Calculated properties

Si(100)-(2×1) surface with every surface dimer terminated by one F per atom, etch step (*Ge)SiF3 + HF(g) → *GeH + SiF4(g) (HF breaking the last Si-Ge back bond; once the site has reacted with 2 F2; Ge in place of three of the site's Si neighbours), lateral cell area of 1.18 nm² by ωB97M-V//r2SCAN+rVV10 (remark: not checked against measurements) -> E_ads before reaction (negative = bound) -0.45 eV, ΔEr from isolated reactants to desorbed products -1.12 eV
α-cristobalite SiO₂(101) with 4.9 single Si-OH groups per nm², reaction O-SiMe3* + HfCl4 → O-HfCl3* + SiMe3Cl (inhibitor's displacement; following O-H* + SiMe3(NMe2) → O-SiMe3* + HNMe2; the grafted Si is bonded to one O of the surface), 1.63 nm² slab cell by r2SCAN+rVV10 (remark: not checked against measurements) -> E_ads before reaction (negative = bound) -1.09 eV, reaction energy after desorption of the gaseous product, relative to the separated reactants -0.27 eV, reaction energy from separated reactants to separated products, best site found -0.35 eV, reaction energy ΔE, separated reactants → adsorbed products (before desorption) -0.68 eV, desorption energy of the gaseous product 0.41 eV